Simulation summary

| compound | symmetry | method | net moment [μB/atom] |
|---|---|---|---|
| BaFeSb$_{2}$O$_{6}$ | R3, no. 146 | PBEsol | 0.40 |